| crystal | system | method | remark | quadrupole coupling C_Q of ²H [MHz] | field-gradient asymmetry η |
|---|---|---|---|---|---|
| amorphous mixed oxide of indium, gallium and zinc in the atomic proportions 5:1:3 | H atom (of a hydroxyl; nearest O at 0.983 and 1.88 Å; its O has In at 2.18 Å (which has 6 O), In at 2.20 Å (5 O), Zn at 2.33 Å (5 O)) at interstitial H (charge +1; as a hydroxyl; nearest metals In at 2.5 Å, In at 2.7 Å, Zn at 2.8 Å, In at 2.9 Å and In at 3.0 Å) | DFT (r2SCAN) | such values missed their lab check, which had only other elements; a learned potential made the glass | 0.242 | 0.02 |